Computed values

When the Be(Ga) defect in beta-Ga2O3 (on the Ga site with 4 O neighbours at a mean 1.84 Å, net spin 1 μB at charge 0 and 0 μB at charge -1) is calculated with HISS, the ΔQ in the one-dimensional configuration coordinate diagram (0/-1) is 3.06 amu^½ Å and the ΔR_max between charge states 0 and -1 is 0.39 Å.
We ran r2SCAN meta-GGA on Au on Si's site next to interstitial vanadium (V, which isn't a vacancy) in diamond cubic Si (Fd-3m) (net spin 1 μB at charge +1 and 2 μB at charge 0) (remark: may be a broken-symmetry spin state) and found that its ΔQ in the one-dimensional configuration coordinate diagram (+1/0) is 0.86 amu^½ Å and its ΔR_max between charge states +1 and 0 is 0.04 Å.
When the Si(Hf)-W(Hf) associate in monoclinic HfO2 (P2_1/c) (net spin 2 μB at charge -2 and 1 μB at charge -3, in a metastable form at charge -2) is calculated with r2SCAN meta-GGA (remark: the pair isn't bound at some charges; one charge would lose its carrier to a band), the ΔQ in the one-dimensional configuration coordinate diagram (-2/-3) is 1.92 amu^½ Å and the ΔR_max between charge states -2 and -3 is 0.17 Å.
When the In(Ge)-V(Ge) associate in Ge-I (net spin 0 μB at charge -1 and 1 μB at charge -2) is calculated with DD-r2SCAN (remark: it has rearranged away from the named sites; the spin is unsure; depends on the cell's size), the ΔQ in the one-dimensional configuration coordinate diagram (-1/-2) is 0.61 amu^½ Å and the ΔR_max between charge states -1 and -2 is 0.02 Å.
When the Mg(Si)-F(i) associate in 4H-SiC (on the hexagonal site of Si, net spin 1 μB at charge -2 and 0 μB at charge -3) is calculated with r2SCAN meta-GGA (remark: one charge is never the lowest (negative U); the pair isn't bound at some charges), the ΔQ in the one-dimensional configuration coordinate diagram (-2/-3) is 1.28 amu^½ Å and the ΔR_max between charge states -2 and -3 is 0.17 Å.
When Ag on Ti's site in tetragonal SrTiO3 (I4/mcm) (net spin 2 μB at charge -1 and 1 μB at charge -2) is calculated with HISS (remark: depends on the cell's size; may include a distortion of the host itself), the ΔQ in the one-dimensional configuration coordinate diagram (-1/-2) is 3.94 amu^½ Å and the ΔR_max between charge states -1 and -2 is 0.27 Å.
We ran DD-r2SCAN on the Ta(Zr) defect in monoclinic ZrO2 (P2_1/c) (net spin 0 μB at charge +1 and 1 μB at charge 0) and found that its ΔQ in the one-dimensional configuration coordinate diagram (+1/0) is 1.26 amu^½ Å and its ΔR_max between charge states +1 and 0 is 0.11 Å.
We ran HSE06 hybrid DFT on interstitial H near the interface of amorphous Al2O3 on ZnO(11-20) (2.7 Å into the amorphous Al2O3 from interface 1, bonded to 1 O at charge +1, bonded to 2 Al at charge -1) (remark: one site in one model; one charge is only metastable; not converged with the cell's size; this method missed its lab check; includes rebonding) and found that its ΔQ = (Σ m_i ΔR_i²)^½ between charge states +1 and -1 is 11.7 amu^½ Å.
We ran HSE06 hybrid DFT on vacant N site near the boundary between non-crystalline Al2O3 and non-crystalline Si3N4 (5.2 Å into the amorphous Si3N4 from interface 2, at a site bonded to 3 Si) (remark: one site in one model; not converged with the cell's size; this method missed its lab check; includes rebonding) and found that its ΔQ = (Σ m_i ΔR_i²)^½ between charge states -1 and -3 is 7.3 amu^½ Å.
When As on O's site in wurtzite ZnO (P63mc) (net spin 0 μB at charge +3 and 1 μB at charge +2) is calculated with HISS (remark: it has rearranged away from the named sites; the same atoms are lower as another defect; one charge is never the lowest (negative U)), the ΔQ in the one-dimensional configuration coordinate diagram (+3/+2) is 13.49 amu^½ Å and the ΔR_max between charge states +3 and +2 is 1.02 Å.
We ran HSE06 hybrid DFT on oxygen interstitial close to the amorphous HfO2/amorphous In2O3 interface (0.0 Å into the amorphous HfO2 from interface 1, bonded to 1 Hf + 2 O at charge +2, bonded to 2 Hf + 1 In at charge -2) (remark: one site in one model; this method missed its lab check; includes rebonding) and found that its ΔQ = (Σ m_i ΔR_i²)^½ between charge states 0 and -2 is 19.8 amu^½ Å.
When the N(O) defect in ordered Hf0.5Zr0.5O2 (Pc) (on the O site with 2 Hf + 1 Zr neighbours at a mean 2.11 Å, net spin 0 μB at charge +1 and 1 μB at charge 0) is calculated with DD-r2SCAN (remark: one charge is never the lowest (negative U)), the ΔQ in the one-dimensional configuration coordinate diagram (+1/0) is 6.09 amu^½ Å and the ΔR_max between charge states +1 and 0 is 0.84 Å.
When the V(Al) defect in rhombohedral LaAlO3 (net spin 1 μB at charge 0 and 0 μB at charge -1) is calculated with r2SCAN meta-GGA (remark: the same atoms are lower as another defect; one charge is never the lowest (negative U); the spin is unsure), the ΔQ in the one-dimensional configuration coordinate diagram (0/-1) is 4.10 amu^½ Å and the ΔR_max between charge states 0 and -1 is 0.46 Å.
We ran HISS on O on N's site next to interstitial H in β-Si3N4 (P63/m) (on the N site with 3 Si neighbours at a mean 1.73 Å, net spin 0 μB at charge +2 and 1 μB at charge +1) (remark: one charge is never the lowest (negative U); the pair isn't bound at some charges) and found that its ΔQ in the one-dimensional configuration coordinate diagram (+2/+1) is 3.24 amu^½ Å and its ΔR_max between charge states +2 and +1 is 0.53 Å.
We ran HSE06 hybrid DFT on a vanadium atom occupying a La lattice site in hexagonal La2O3 (net spin 1 μB at charge +3 and 0 μB at charge +2) and found that its ΔQ in the one-dimensional configuration coordinate diagram (+3/+2) is 3.66 amu^½ Å and its ΔR_max between charge states +3 and +2 is 0.25 Å.
We ran HSE06 hybrid DFT on the Pt(Ti) defect in rutile (TiO2) (net spin 2 μB at charge +2 and 1 μB at charge +1) (remark: the spin is unsure; depends on the cell's size) and found that its ΔQ in the one-dimensional configuration coordinate diagram (+2/+1) is 2.41 amu^½ Å and its ΔR_max between charge states +2 and +1 is 0.19 Å.
We ran HISS on the N(O)-H(i) associate in InGaZnO4 (P2/m) (with its cations ordered, on the O site with 2 Ga + 2 Zn neighbours at a mean 2.03 Å, net spin 1 μB at charge +1 and 0 μB at charge 0, in a metastable form at charge 0) (remark: one charge is never the lowest (negative U); the pair isn't bound at some charges) and found that its ΔQ in the one-dimensional configuration coordinate diagram (+1/0) is 5.06 amu^½ Å and its ΔR_max between charge states +1 and 0 is 0.47 Å.
We ran DD-r2SCAN on the Ru(In) defect in c-In2O3 (on the In site with 6 O neighbours at a mean 2.18 Å, net spin 2 μB at charge +1 and 1 μB at charge 0) and found that its ΔQ in the one-dimensional configuration coordinate diagram (+1/0) is 1.40 amu^½ Å and its ΔR_max between charge states +1 and 0 is 0.13 Å.
When the H(i) defect in cubic BAs (F-43m) (net spin 0 μB at charge +1 and 1 μB at charge 0) is calculated with r2SCAN meta-GGA, the ΔQ in the one-dimensional configuration coordinate diagram (+1/0) is 1.33 amu^½ Å and the ΔR_max between charge states +1 and 0 is 0.29 Å.
We ran DD-r2SCAN on Ir on Si's site in zinc-blende SiGe (F-43m) (an ordered alloy, net spin 0 μB at charge +1 and 1 μB at charge 0) and found that its ΔQ in the one-dimensional configuration coordinate diagram (+1/0) is 2.33 amu^½ Å and its ΔR_max between charge states +1 and 0 is 0.10 Å.
We ran HISS on the In(Sn) defect in cassiterite (SnO2) (net spin 1 μB at charge 0 and 0 μB at charge -1) and found that its ΔQ in the one-dimensional configuration coordinate diagram (0/-1) is 3.46 amu^½ Å and its ΔR_max between charge states 0 and -1 is 0.18 Å.
When N on O's site near the interface of amorphous Al2O3 on amorphous InGaZnO4 (2.6 Å into the amorphous Al2O3 from interface 2, at a site bonded to 2 Al) is calculated with HSE06 hybrid DFT (remark: one site in one model; includes a wider rearrangement of the stack; not converged with the cell's size; an unsure charge correction; its depth differs with its charge; this method missed its lab check; includes rebonding), the ΔQ = (Σ m_i ΔR_i²)^½ between charge states +4 and +1 is 27.9 amu^½ Å.